Computed values

Ga$_2$MnF$_6$ (space group C2/c) by r2SCAN+U (remark: elastically unstable) → elastic stiffness C11 60.8 GPa, elastic stiffness C12 21.6 GPa, elastic stiffness C13 13.3 GPa, elastic stiffness C22 29.1 GPa, elastic stiffness C23 6.6 GPa, elastic stiffness C33 94.2 GPa
Sc3Ag2C (space group Cmmm) by r²SCAN → elastic stiffness C11 180 GPa, elastic stiffness C12 77.6 GPa, elastic stiffness C13 55.8 GPa, elastic stiffness C22 130 GPa, elastic stiffness C23 49.7 GPa, elastic stiffness C33 155 GPa